First-principles data

- monoclinic Sn3TaS5Se3 (#6), in the unit cell of VSn3S5Se3: BEEF-vdW (remark: doubtful: it relaxed to a cell whose proportions differ from the given one's by over 8%) calculated band gap 0.00 eV
- Ag2Cu3Al3 (R32): r²SCAN density of electronic states g(E) within roughly 0.2 eV on either side of the Fermi level 0.298 states/eV per atom
- trigonal AlScN2 (#156), (0001) plane strained biaxially by -1.6%: HSE calculated lowest direct bandgap 4.199 eV
- monoclinic InGeTe (#12): optPBE-vdW atomic volume 33.1 Å³/atom
- orthorhombic AlCo3W2 (#65), (001) plane strained biaxially by -3.6%: r²SCAN atomic volume 11.9 Å³/atom
- monoclinic ScBi2O4F (#12): GGA-PBEsol low-frequency dielectric constant 52.0
- MgYAlPb2 (P3m1): PET-OMat-S (machine-learned potential) Hill shear modulus 19.56 GPa, isotropic Young's modulus in the Voigt–Reuss–Hill (VRH) scheme 51.48 GPa, second-order elastic constant C11 75.86 GPa, second-order elastic constant C12 34.13 GPa, second-order elastic constant C13 31.70 GPa, second-order elastic constant C33 73.36 GPa
- Ca2MnN2 (C2/m): AM05 (remark: not the ground state) magnetic moment per atom 0.20 Bohr magnetons per atom
- orthorhombic RuV3 (#71), in the unit cell of Nb3Ru: HSE density of electronic states g(E) within roughly 0.2 eV on either side of the Fermi level 0.601 states/eV per atom, avg. Fermi velocity v_F 3.975 10⁵ m/s
- orthorhombic MgAgBa2 (#38): SevenNet-l3i5 (machine-learned potential) K_0 8 GPa
- rhombohedral Ga2AuLa (#166): AM05 atomic volume 21.4 Å³/atom
- monoclinic KCsP2O4 (#5): LDA heat of formation -1.90 eV/atom